Simulation summary

the gas-phase protolysis TaI5 + CH3SH → Ta(CH3S)I4 + HI by ωB97X-D3(BJ) → S(TS) − S(separated reactants) at 298 K and 1 bar on the singlet spin surface -167.1 J/(mol K), change in zero-point energy on going from the free reactants to the singlet transition state -4.5 kJ mol⁻¹
amorphous phase of In-Ga-Zn-O with 2:1:3 cation stoichiometry, O atom (bonded to 3 In and 1 Ga at 1.88 to 2.37 Å), defect-free, quenched sample 4 by HSE06 on r2SCAN geometries (remark: such values missed their lab check; a learned potential made the glass; the sign means little, as η is near 1) → C_Q (e²qQ/h) of ¹⁷O 2.17 MHz
amorphous ternary oxide containing indium and gallium in a mole ratio of 3 to 1, In atom (bonded to 5 O; to 6 O without the defect; 2.57 Å from the defect) at an O vacancy holding one H (charge +1; as H on metal; the missing O was bonded to 4 In; nearest metals In at 2.0 Å, In at 2.2 Å, In at 2.4 Å, In at 2.6 Å and In at 3.3 Å) by HSE06 on r2SCAN geometries (remark: such values missed their lab check, which had only other elements; a learned potential made the glass) → C_Q(¹¹⁵In) -173 MHz
heterobilayer with PtS₂ on top of polar CuBiP₂S₆, √3×√3 on 1×1 cells, rotated by 30°, the polar layer strained to fit, the polar layer's dipole towards PtS2, which lies on its side with the Cu by r2SCAN+rVV10 (remark: not checked against measurements) → energy of the PtS₂ conduction band minimum minus that of the polar layer -0.942 eV, E_CBM(PtS₂) − E_vac(below the polar layer) -4.774 eV